Simulation summary

1. NaAl(TeO3)F2 in P21/c: r²SCAN net magnetization 0.00 μ_B/atom
2. BiSe2 in C2/m: r²SCAN net magnetization 0.00 μ_B/atom
3. Cs2Sn2S5 in C2/c: r2SCAN+rVV10 net magnetization 0.00 μ_B/atom
4. lithium rhenate(VII) in P2/c: r2SCAN+rVV10 net magnetization 0.00 μ_B/atom
5. Li2Tl2SiO4 in C2: r²SCAN net magnetization 0.00 μ_B/atom
6. LuPt2Te6 in P-3m1: r²SCAN net magnetization 0.00 μ_B/atom
7. beryllium diazide in P42/m: r2SCAN+rVV10 net magnetization 0.00 μ_B/atom
8. Ba2CaLaSb3 in Cc: r2SCAN+rVV10 net magnetization 0.00 μ_B/atom
9. Li2VO2N in C2/c: r2SCAN+rVV10 net magnetization 0.00 μ_B/atom
10. NaGaSnO4 in P21/m: r²SCAN net magnetization 0.00 μ_B/atom
11. CaMg4Pb2Ge in R-3m: r²SCAN net magnetization 0.00 μ_B/atom
12. AgSbO3 in Fd-3m: r2SCAN+rVV10 net magnetization 0.00 μ_B/atom
13. Ba3HfBi5 in P63/mcm: r2SCAN+rVV10 net magnetization 0.00 μ_B/atom
14. LiV2Os in Fm-3m: r²SCAN net magnetization 0.00 μ_B/atom
15. SrPaPd2P2 in P-3m1: r²SCAN (remark: the magnetic order is undecided) net magnetization 0.00 μ_B/atom
16. In2ZrBr3Cl3 in R3: r2SCAN+rVV10 net magnetization 0.00 μ_B/atom